Calculated properties

adsorbate-free Pt (111) facet, surface Pt atom (bonded to 9 Pt, and to C of the adsorbate; 0.1 Å above the adsorbate-free surface's top heavy atom; one of 5 alike) beside the adsorbed product of the step W(CO)6 → W(CO)5* + CO*, adsorbed at an areal density of 0.94/nm² | r²SCAN ΔSCF on r²SCAN+rVV10 geometries (remark: its lab check passed, but had no case like this; the program warned about the relaxation's electronic state; the product may have lower forms) | core-level Pt 4f7/2 binding energy (from the Fermi level, calibrated to one measured line): 71.17 eV | core-level Pt 4f7/2 binding-energy shift (relative to the substrate's own line): 0.11 eV | initial-state part of the Pt 4f7/2 shift (relative to the substrate's own line): -0.23 eV | final-state (screening) part of the Pt 4f7/2 shift (relative to the substrate's own line): 0.34 eV